Simulation summary

Compound, Space group, System, Theory, Result
Be2SiO4, "R-3, #148", (0001)-oriented surface, r²SCAN, surface energy 1.44 J/m^2
PtTi9O20, "P21212, #18", -, HSE06, computed band gap 2.81 eV
alpha-Ta2C, -, -, r²SCAN, shear elastic modulus 149 GPa; E 378 GPa
CsTeO2F, "P21/c, #14", -, r²SCAN, ε_∞ (r2SCAN) 2.90
Mg7Nb2O6N3, P-3m1, -, r²SCAN, density 4.64 g/cc; formation energy ΔE_cp relative to the most competing phases 70 meV/atom; crystal binding energy relative to isolated atoms 5.50 eV atom⁻¹; D(E_F) 0.07 per eV per atom
Na8UO6, "R-3, #148", (10-17)-oriented surface, r²SCAN, surface energy 0.30 J/m^2
CoGe, "Pnma, #62", non-spin-polarized, r²SCAN, mean atomic volume 12.8 Å^3/atom
Cs2Nb40Sb11Te4I2, "Imm2, #44", -, r²SCAN+rVV10, computed band gap 0.00 eV
NiP, "P63/mmc, #194", -, r²SCAN, shear elastic modulus 72 GPa; E 191 GPa
Rb4Mg4RhBi3, "C2/m, #12", -, r²SCAN, shear elastic modulus 12 GPa; E 29 GPa
Rb4AsBr3, "P21, #4", -, r²SCAN+rVV10, compression modulus 12 GPa
Y3Al5O12 garnet, -, -, "a learned potential, on slabs that it relaxed and DFT didn't", "area-weighted surface energy of the Wulff shape (MLIP-relaxed slabs, no DFT relaxation) 2.11 J/m^2; surface area share of the dominant form in the equilibrium morphology (slabs relaxed by ML potential, not DFT) 49 %; flatness of the Wulff construction from slabs optimized with a machine-learned interatomic potential and not with DFT 1; equilibrium crystal shape (ECS) elongation from MLFF-relaxed slabs without DFT relaxation 1; Wulff shape sphericity (MLIP-relaxed slabs, no DFT relaxation) 0.97"